InAl2N3 (space group I-4m2), +1.5% uniaxial strain along [110] by PBEsol → theoretical VBM–CBM gap 1.7 eV
Sc₂InAlN₄ (space group C2/m), -2.4% axial strain along [100] at fixed cross-section by B1WC → theoretical VBM–CBM gap 2.7 eV